Simulation summary

Y2Ni2In (110) (P4/mbm), spin polarisation off; r²SCAN; specific surface energy: 1.4 J/m2
Sc3S2 (10-10) (P6_3mc); r2SCAN+rVV10; specific surface energy: 1.1 J/m2
YFe2B2 (001) (I4/mmm); r²SCAN; specific surface energy: 2.1 J/m2
CaHgO2 (R-3m), (01-12) surface; r2SCAN+rVV10 (remark: may be polar); specific surface energy: 2.1 J/m2